compound & case & functional & remark & optical permittivity perpendicular to c & optical permittivity along c \\
\hline
Er-doped wurtzite AlN with Er on 33.3% of cation sites & fully relaxed, single Al32Er16N48 SQS & r2SCAN & the same calculation in r2SCAN+rVV10 missed its lab check & 5.10 & 5.22 \\
(Mg, Hf)-codoped w-AlN with Mg on 12.5% and Hf on 12.5% of cation sites & fully relaxed, single Al36Mg6Hf6N48 SQS & PBEsol & the same calculation in r2SCAN+rVV10 missed its lab check & 5.04 & 5.39 \\